Calculations on the reaction Sn-O-H* + TiCl4 → Sn-O-TiCl3* + HCl (next cycle's ligand exchange; following O-H* + SnCl4 → O-SnCl3* + HCl and then O-SnCl3* + H2O → O-SnCl2(OH)* + HCl and then O-SnCl2(OH)* + H2O → O-SnCl(OH)2* + HCl and then O-SnCl(OH)2* + H2O → O-Sn(OH)3* + HCl; the grafted Sn is bonded to one O and one OH of the surface) on (101) surface of α-cristobalite SiO2 with 4.9 Q³ silanols per nm² (slab area 1.63 nm² per cell) with HSE06-D3(BJ)//r2SCAN+rVV10 (remark: the starting surface has a lower form) yield a theoretical thin-slab band gap with surface states for the starting surface of 6.18 eV, an E_HOMO − E_vac of the slab before the reaction step of -8.82 eV, an E_LUMO − E_vac of the slab before reaction of -2.64 eV, a theoretical band gap E_g of the thin slab with surface states at the transition-state geometry of 3.77 eV, a theoretical E_gap (thin slab, incl. surface states, after reaction, any gas product removed) of 5.38 eV and an E_HOMO − E_vac of the slab after the reaction step with any gaseous product removed of -8.88 eV.